First-principles data

1. ZnFeSiO4·H2O [Cc]: r2SCAN+U shifted to the HSE06 gap refractive index in the long-wavelength limit 1.74, optical permittivity ε_opt 3.04, 589 nm refractive index 1.77, Δn (long-wavelength limit) 0.009, birefringence at a wavelength of 589 nm 0.010, Abbe value 46
2. Ga5RhSc3 [Amm2]: r2SCAN average Bader charge of Sc 1.50 e, average Bader charge of Rh -1.23 e, average Bader charge of Ga -0.65 e